Computed values

Calculations on an O atom (of a hydroxyl; neighbours In at 2.12 Å (which has 6 O), In at 2.12 Å (5 O); H at 0.992 Å; 0.99 Å from the defect) at interstitial H (charge -1; as a hydroxyl; nearest metals In at 2.6 Å, In at 2.6 Å, In at 2.6 Å, In at 2.7 Å and In at 3.4 Å) in non-crystalline In–Ga–Zn oxide with [In]:[Ga]:[Zn] = 10:1:1 with HSE06 ΔSCF on r²SCAN geometries (remark: a learned potential made the glass; it may ionize in a larger cell; metals trap two of the electrons, and in HSE06 such forms are almost never as stable as charge +1; without the cell's charged background, about 0.2 eV higher per unit of positive charge) yield an EB(O 1s) − ⟨EB(O 1s, defect-free film)⟩ of 1.08 eV.
Calculations on an O atom (neighbours Ga at 1.82 Å (which has 4 O), Zn at 1.99 Å (4 O), In at 2.10 Å (5 O)) in amorphous InGaZnO4 of low density (5.53 g/cm³) (defect-free, quenched sample 2) with r²SCAN ΔSCF (remark: not checked against measurements; a learned potential made the glass) yield an EB(O 1s) − ⟨EB(O 1s, defect-free film)⟩ of -0.56 eV.